1. ScNdSb in I4/mmm: DFT (r2SCAN) principal plasma energy ratio ħω_p,mid/ħω_p,max 1, solar absorption efficiency of a flat surface 56 %, light transmittance τ_v of a layer of thickness 10 nm under daylight illumination 40 %, localised surface plasmon Q factor (−ε_1/ε_2) for 633 nm light 0.00, optical reflectivity at a wavelength of 633 nm 37 %, ΔR between polarizations at 633 nm 1 points
2. HoSe2 in P4/nmm: r²SCAN+rVV10 principal plasma energy ratio ħω_p,mid/ħω_p,max 1, solar absorption efficiency of a flat surface 47 %, light transmittance τ_v of a layer of thickness 10 nm under daylight illumination 79 %, localised surface plasmon Q factor (−ε_1/ε_2) for 633 nm light 0.00, optical reflectivity at a wavelength of 633 nm 51 %, ΔR between polarizations at 633 nm 35 points
3. Y3CSb in P4/mbm: DFT (r2SCAN) principal plasma energy ratio ħω_p,mid/ħω_p,max 0.84, solar absorption efficiency of a flat surface 54 %, localised surface plasmon Q factor (−ε_1/ε_2) for 1550 nm light 0.00, optical reflectivity at a wavelength of 1550 nm 50 %, ΔR between polarizations at 1550 nm 5 points
4. TaTmGe in P4/nmm: DFT (r2SCAN) principal plasma energy ratio ħω_p,mid/ħω_p,max 1, solar absorption efficiency of a flat surface 50 %, light transmittance τ_v of a layer of thickness 200 nm under daylight illumination 0.00 %, localised surface plasmon Q factor (−ε_1/ε_2) for 555 nm light 0.00, optical reflectivity at a wavelength of 555 nm 47 %, ΔR between polarizations at 555 nm 4 points